DFT results

Task: estimate the r²SCAN+D3(BJ) result for triclinic C6H4F8N2O6 (P-1, #2) (at 1 GPa).
Answer: calculated min. direct gap 4.838 eV

Q: What does DFT (LDA) give for trigonal ZrMo2O8 (P-3m1, #164) (at 4.5 GPa)?
A: The electron band mass is 0.84 mₑ.

Task: estimate the DFT (PBEsol) result for Zr3TiC2Ge2 (P3m1).
Answer: D(E) averaged from about 0.2 eV below to about 0.2 eV above EF 0.368 states/eV per atom, VRH shear modulus G 95.18 GPa, modulus of elasticity (Hill average) 237.4 GPa, c11 268.4 GPa, c12 84.27 GPa and c13 109.0 GPa

Q: What does PET-OMat-S (machine-learned potential) give for monoclinic Fe3Pd2Pt4Ni3 (P2/m, #10)?
A: The VRH shear modulus G is 86.58 GPa, the modulus of elasticity (Hill average) is 212.2 GPa, the Poisson's ratio (Voigt–Reuss–Hill average) is 0.225, the vL (polycrystal) is 4.240 km/s, the isotropic aggregate VS is 2.524 km/s and the θD from elastic constants is 348.4 K.

Q: What does DFT (PBEsol) give for ScFe2CoC (P4/mmm)?
A: The min. optical phonon freq. at Γ (imag. as negative) is 174.8 cm⁻¹.

Task: estimate the SevenNet-l3i5 (machine-learned potential) result for monoclinic Mg2WN3 (C2/c, #15).
Answer: min. optical phonon freq. at Γ (imag. as negative) -33.89 cm⁻¹

Task: estimate the DFT (r2SCAN) result for tetragonal Sr3AsClBr2 (P4/mmm, #123) ((001) biaxial strain, ε = +0.5%).
Answer: harmonic average of the effective mass of holes over crystal directions 0.422 mₑ, total energy per atom referenced to zero strain 0.357 meV per atom and average in-plane stress (tensile positive) 0.438 GPa

Q: What does PET-OMat-S (machine-learned potential) give for IrCoRhAl4 (Amm2) (+2% biaxial strain in the (001) plane, other dimensions held)?
A: The total energy per atom referenced to zero strain is 12.68 meV per atom and the average in-plane stress (tensile positive) is 6.674 GPa.